Simulation summary

HfC in Fm-3m, Ta migration by the interstitial mechanism; optB86b-vdW on r2SCAN geometries (remark: not checked against measurements); migration barrier (in all three dimensions) 1.58 eV; solution energy at the highest saddle (against bulk Ta) 11.39 eV
diamond (C), diffusion of C-site S via C vacancies, path: the lowest for long-range travel, charge 0; DFT (PBEsol); migration barrier 7.64 eV
BN in F-43m, Sn migration by the vacancy mechanism, path: the lowest for long-range travel, on B's site, paired with a vacancy of B, charge -2; DFT (PBEsol) (remark: not checked against measurements); migration barrier 3.82 eV; migration volume (positive if pressure raises the barrier) 1.1 Å³; slope of the migration barrier with tensile biaxial strain in the (001) plane (minimum over orientations) -146 meV/%; slope of the migration barrier with tensile biaxial strain in the (001) plane (maximum over orientations) 170 meV/%; slope of the migration barrier with tensile strain under uniaxial stress along [110] (minimum over orientations) -134 meV/%; slope of the migration barrier with tensile strain under uniaxial stress along [110] (maximum over orientations) 123 meV/%
Ta$_{2}$C in P$\bar{3}$m1, #164, vacancy-mediated migration of Sn, substitutional on the Ta site, paired with V_Ta; PBEsol on r2SCAN geometries (remark: not checked against measurements; activation energies built on it missed their lab check); migration barrier (within the (001) plane) 4.29 eV; upper bound on the migration barrier (in all three dimensions) 6.27 eV; top of the highest hop in which the guest moves (above the lowest guest-vacancy pair) 4.29 eV